Within r²SCAN with semicore states, an O atom (bonded to 3 In at 2.12 to 2.19 Å) in InGaZnO₄ (amorphous, low density, 4.75 g/cm³) (defect-free, melt-quenched sample 1) (remark: such values missed their lab check; a learned potential made the glass) is found to have a C_Q (e²qQ/h) of ¹⁷O of 5.13 MHz.
the reaction AlBr* + H* → Al* + HBr* on Mo(321) was studied in rev-vdW-DF2 (remark: this method puts whole depositions too far uphill), where its surface reaction energy ΔE, each adsorbate in its own cell equals 2.30 eV.
The reaction Ta-O + HF → Ta-F + H-O of one molecule with one Ta-O bond in amorphous Ta2O5 (at one 2.06 Å bond picked for a low transition state, with the attacked Ta bonded to 5 O, and the leaving O to 2 Ta at an angle of 139° to the bond) was studied in PBE0-D3(BJ) on r²SCAN+rVV10 geometries (remark: not checked against measurements; a learned potential made the glass; other bonds change too; the search is unsure in glasses with a metal), where its encounter complex energy relative to the infinitely separated molecule and glass equals -0.22 eV.
Within DFT-r2SCAN, H_i in the Mo(110)/a-Al₂O₃/Mo(110) stack with 6.2 excess O per nm² (distance to the outermost electrode plane 1.1 Å, interface 1, sheet density 8.9×10¹³ cm⁻²) (remark: one site in one model) is found to have a number of electrons donated to the metal gate by the defect, Bader partitioning of -0.45, a distance from the H atom to its nearest bonded neighbour, Mo of 1.89 Å and a net Bader charge of the H atom of -0.50 e.
Within ωB97M-V//r²SCAN+rVV10, Me3Ga on the clean (101̄0) face of AlN (coverage 1.08 per nm², reacted: split into GaCH3 (on Al and N) and 2 × CH3 (on Al), 2 Ga-C bonds opened) (remark: not checked against measurements; other products may be lower) is found to have an E_ads for reactive adsorption from the gas phase (negative if exothermic) of -2.65 eV.
The reaction [C5H7O2]* + Ru(tmm)(CO)3 → [C5H7O2]Ru(tmm)(CO)2* + CO (Ru(tmm)(CO)3 = tricarbonyl(trimethylenemethane)ruthenium) at a full inhibitor layer of acetylacetone (enol) (bound by Hacac + OH* → C5H7O2* + H2O; 2.0 per nm²), less one molecule per cell, on amorphous TiO2 with 4.1 OH per nm² (1.46 nm² cell) was studied in r²SCAN+rVV10 (remark: not checked against measurements; one patch of a glass that a learned potential made), where its reaction energy from the separated reactants to the adsorbed products equals 1.03 eV and its net reaction energy with reactants and products at infinite separation equals 1.25 eV.
A free-standing (110) nanofilm (thickness 1.13 nm) of molybdenum disilicide (MoSi₂) (I4/mmm) (5 atomic layers thick, top surface covered by an ordered fluorine overlayer at 5.6 atoms nm⁻², T = 300 K, current ∥ [11̄1̄], from atomic-sphere projections) was studied in DFT-r2SCAN, where its relative contribution of adsorbed fluorine to the ballistic conductance equals 1.7 %, its layer-resolved ballistic conductance fraction (layer 1 from the top, mixed Mo–Si plane) equals 40.0 %, its layer-resolved ballistic conductance fraction (layer 2 from the top, mixed Mo–Si plane) equals 7.5 %, its layer-resolved ballistic conductance fraction (layer 3 from the top, mixed Mo–Si plane) equals 6.1 %, its layer-resolved ballistic conductance fraction (layer 4 from the top, mixed Mo–Si plane) equals 5.0 % and its layer-resolved ballistic conductance fraction (layer 5 from the top, mixed Mo–Si plane) equals 39.7 %.
Within harmonic transition-state theory on r²SCAN+rVV10//rev-vdW-DF2, SiHCl₃* -> SiCl₃* + H* on PtSi(011) with Si termination, in the b < a < c setting (remark: the same calculation in rev-vdW-DF2 missed its lab check on barriers) is found to have a log10 of the forward rate constant in s⁻¹ at 200 °C of 9.6, a log10 of the forward rate constant in s⁻¹ at 300 °C of 10.0, a log10 of the forward rate constant in s⁻¹ at 400 °C of 10.3, a log10 of the reverse rate coefficient in s⁻¹ per surface site at 300 °C, for unit coverages of the reacting species of -3.6 and a log10 of the reactive sticking probability at 300 °C of -2.6.
Within HSE06 on r²SCAN geometries, an H atom (of a hydroxyl; nearest O at 0.976 and 1.97 Å; its O has Zn at 2.05 Å (which has 5 O), Zn at 2.11 Å (5 O), In at 2.23 Å (5 O)) at interstitial H (charge -1; as a hydroxyl; nearest metals Zn at 2.5 Å, Zn at 2.6 Å, Ga at 2.7 Å, In at 2.8 Å and Ga at 3.0 Å) in amorphous In-Ga-Zn oxide (In:Ga:Zn = 2:1:1) (remark: such values missed their lab check, which had only other elements; a learned potential made the glass; the structure isn't a minimum in HSE06; metals trap two of the electrons, and in HSE06 such forms are almost never as stable as charge +1; includes a lasting rearrangement of the glass) is found to have a ²H quadrupole coupling constant C_Q of 0.263 MHz and an asymmetry parameter η of the electric field gradient tensor of 0.01.
Within scalar-relativistic r²SCAN, a free pair of neutral scandium and bismuth atoms (lowest-lying state found, unrestricted orbitals) is found to have a number of spin-up minus spin-down electrons with the atoms 0.3 Å apart of 0.00, a number of spin-up minus spin-down electrons with the atoms 0.35 Å apart of 0.00, a number of spin-up minus spin-down electrons with the atoms 0.4 Å apart of 0.00, a number of spin-up minus spin-down electrons with the atoms 0.45 Å apart of 0.00, a number of spin-up minus spin-down electrons with the atoms 0.5 Å apart of 0.00 and a number of spin-up minus spin-down electrons with the atoms 0.6 Å apart of 2.
Within ωB97M-V/C-PCM//B3LYP-D4, the reaction of the HF₂⁻ anion with Hf(OH)₃–OHf(OH)₃ (model compound for HfO₂) that cleaves the Hf–O linkage in water (1 M etchant, 3 more waters treated explicitly, bond from the metal to the incoming group forms first) (remark: this method missed its lab check; the change with temperature is unreliable; the metal has fewer neighbors than in many solids, so may react far more easily than its film; the metal may hold too few waters; ωB97M-V's barriers on metals are below measured ones; forms with a further bridge, which can be much lower, were left out) is found to have a common logarithm of the transition-state theory (TST) rate per bond per second in 1 molar etchant at 80 °C of 5.0.
Ta on Si's site in β-Si3N4 (P63/m) (net spin 0 μB at charge -1 and 1 μB at charge -2) was studied in DFT-HSE06 (remark: the spin is unsure; such barriers missed their lab check, and real ones can be far lower), where its ΔEb for electron capture, q = -1 (classical, from potential energy curves along the configuration coordinate) equals 0.00 eV and its Marcus electron-capture barrier, q = -1 equals 0.00 eV.
near-interface N vacancy in Si₃N₄/Si(001) (0.1 Å into the Si from interface 1, total charge +2, reaction: H in the N vacancy → the vacancy + H on a nearby anion) was studied in HISS + transition-state theory with a kT/h prefactor (remark: one path at one site in one model; the products have a lower arrangement; not checked against measurements), where its base-10 logarithm of the reverse rate constant (s⁻¹) including zero-point energy at 125 °C equals -2.8 and its base-10 logarithm of the reverse rate constant (s⁻¹) including zero-point energy at 400 °C equals 3.8.
AlCpCl2 adsorbed on Al-terminated γ-TiAl(110) was studied in detailed balance with unit sticking on optB88-vdW//rev-vdW-DF2 (remark: the same calculation in rev-vdW-DF2 missed its lab check on binding energies), where its log10(k_des/s⁻¹) at 200 °C equals -3.7, its log10(k_des/s⁻¹) at 300 °C equals 0.0 and its log10(k_des/s⁻¹) at 400 °C equals 2.5.
Within ωB97M-V without VV10//ωB97X-D3(BJ), gaseous InH2(NH2) (name: amidodihydridoindium) is found to have a μ_tot of 0.28 D.
Within r²SCAN-D4//ωB97X-D3(BJ), gas-phase negative ion formation via e⁻ + POF₂ → POF⁻ + F (remark: not checked against measurements) is found to have a reaction threshold energy from thermochemistry at 0 K of 2.62 eV.
gaseous SnHBr3 (name: tribromohydridotin) was studied in binary-encounter-Bethe (BEB) theory on Hartree-Fock orbitals with an ωB97M-V threshold (remark: not checked against measurements), where its maximum of the total ionization cross section σ_ion(E) for electron collisions equals 15.2 Å² and its electron energy at the ionization cross section maximum equals 62 eV.
Within transition-state theory on r²SCAN+rVV10, the reaction [C4H10N]* + MoO2Cl2 → Cl* + [C4H10N]MoO2Cl* at a full inhibitor layer of butylamine (bound by BuNH2 → C4H10N* + ½ H2; 5.6 per nm²) on bare TiN(100) surface (in-plane cell area 1.78 nm², pressure of the gas 10 Pa) (remark: not checked against measurements; from a constrained structure, not a true saddle; the top may be a constrained point on the way into the layer; with estimated vibrations) is found to have a log10(r_net / s⁻¹) per site at 250 °C, competing reactions neglected of 2.8, a log10(r_net / s⁻¹) per site at 400 °C, competing reactions neglected of 2.1 and a log10(r_net / s⁻¹) per site at 550 °C, competing reactions neglected of 1.7.
polar orthorhombic (Pca21) ZrO₂ with La on 3.12% of the cation sites and Cl on 1.56% of the anion sites (cell and ions relaxed to zero stress, single Zr₃₁LaO₆₃Cl SQS cell, single-domain state, 1 along the long axis, 3 along P measured from the fluorite phase) was studied in DFT-r2SCAN (remark: not checked against measurements), where its piezoelectric charge constant d33 equals -2.0 pm/V, its piezoelectric charge constant d31 equals -4.9 pm/V, its piezoelectric charge constant d32 equals -3.0 pm/V, its piezoelectric charge constant d15 equals -4.6 pm/V, its piezoelectric charge constant d24 equals 8.0 pm/V and its clamped-film piezoelectric coefficient d33,f along c equals -4.19 pm/V.
The complex formed by a Ga-for-Si substitution and a N-for-O substitution (Ga_Si–N_O) in low quartz (silica) (charge 0, C1 symmetry, atom: the defect's N, with 1 Si and 1 Ga as neighbours) was studied in RPBE at r²SCAN's lattice, where its Einstein wavenumber ν̃_E in the stiffest direction with the remaining atoms held fixed equals 741 1/cm.
Within r²SCAN with half a core hole, an O atom (neighbours Zn at 1.98 Å (which has 4 O), In at 2.10 Å (5 O), In at 2.13 Å (5 O), In at 2.40 Å (6 O)) in In-Zn-O in the amorphous phase (In:Zn at. ratio 1:3) (quenched sample no. 1, free of defects, convolved with a 1 eV broadening function, energies calibrated on the observed peak of ZnO) (remark: such values missed their lab check; a learned potential made the glass) is found to have an onset energy of the oxygen K-edge NEXAFS spectrum at the 0.25 Mb level of 531.48 eV, an O K-edge XAS centroid (528–548 eV) of 538.38 eV, an O K-edge XANES peak energy (peak 1 of 2) of 533.6 eV and an energy of the 2nd of 2 peaks in the O K-edge XANES of 536.5 eV.
A C atom (in C5H7O2; bonded to O and 2 C; one of 2 alike) of reacted acetylacetone (enol) (split into C5H7O2 (on Ga) and H (on N)) on bare GaN(101̄0) surface (coverage = 1.01/nm2) was studied in PBEsol ΔSCF on r²SCAN+rVV10 geometries (remark: its lab check passed, but had no case like this; other products may be lower; less sure, as electrons probably drifted into a level that the hole pulls down), where its C 1s core-level binding energy (CLBE, from the surface's pre-adsorption vacuum level, aligned to one measured peak) equals 291.83 eV.
the reaction O2* → 2 O* on Ru(10-15) precovered with 5.9 C2H5 per nm² (1.35 nm² cell) was studied in harmonic transition-state theory on rev-vdW-DF2 (remark: this method missed its lab check on clean surfaces' barriers; it may split as it lands; the layer has a lower arrangement that the search missed; the layer rearranges into a higher form than its reference, and a lower one may exist; the search may have missed a lower arrangement of the layer), where its log10 of the forward rate constant in s⁻¹ at 200 °C equals 12.3, its log10 of the forward rate constant in s⁻¹ at 300 °C equals 12.5 and its log10 of the forward rate constant in s⁻¹ at 400 °C equals 12.6.
Within ωB97X-D3(BJ), gaseous CoOBr (name: bromooxocobalt) is found to have a zero-point energy correction of 0.085 eV.